| formula | symmetry | system | theory | result |
|---|---|---|---|---|
| ε-Hf3N2 | - | (0001) biaxial strain, ε = +2% | r²SCAN | electronic DOS in a window of about ±0.2 eV centered on the Fermi energy 0.247 states/eV per atom; strain-induced change in total energy 15.04 meV atom⁻¹; mean biaxial stress (tension positive) 8.610 GPa |
| NiPbS2 | P-3m1 | - | RPBE | electronic DOS in a window of about ±0.2 eV centered on the Fermi energy 0.564 states/eV per atom; mean carrier speed at the Fermi energy 4.436 10⁵ m/s |
| TiTaAl4 | Amm2 | ε_[010] = -2%, uniaxial | GGA-PBEsol | electronic DOS in a window of about ±0.2 eV centered on the Fermi energy 0.423 states/eV per atom; strain-induced change in total energy 3.533 meV atom⁻¹; uniaxial tensile stress (negative in compression) -3.548 GPa |
| RuNiAl2 | P4/mmm | (110) biaxial strain, ε = +1% | GGA-PBEsol | electronic DOS in a window of about ±0.2 eV centered on the Fermi energy 0.355 states/eV per atom; mean carrier speed at the Fermi energy 5.267 10⁵ m/s; strain-induced change in total energy 2.869 meV atom⁻¹; mean biaxial stress (tension positive) 3.863 GPa |
| Ru2NiSi6 | Immm | on the lattice of Co2NiSi6 | DFT-LDA | electronic DOS in a window of about ±0.2 eV centered on the Fermi energy 0.328 states/eV per atom |
| MgZr | R-3m | - | r²SCAN | electronic DOS in a window of about ±0.2 eV centered on the Fermi energy 0.551 states/eV per atom; mean carrier speed at the Fermi energy 4.471 10⁵ m/s |
| HfZrNbN3 | P3m1 | - | r²SCAN | electronic DOS in a window of about ±0.2 eV centered on the Fermi energy 0.334 states/eV per atom |
| SrFeCO2 | P4/mmm | -1.5% uniaxial strain along [001] | GGA-PBEsol | electronic DOS in a window of about ±0.2 eV centered on the Fermi energy 0.343 states/eV per atom; spin polarization near EF -0.97 %; highest spin magnetic moment among all atomic sites 1.925 Bohr magnetons; strain-induced change in total energy 3.472 meV atom⁻¹; uniaxial tensile stress (negative in compression) -6.140 GPa |